1. GaInZnS<sub>4</sub> in I-4: MACE-MPA-0 (machine-learned potential) ΔE<sub>f</sub> -0.69 eV/atom
2. Ca2HfNbSb4 in P2/m: DFT-r2SCAN ΔE<sub>f</sub> -0.71 eV/atom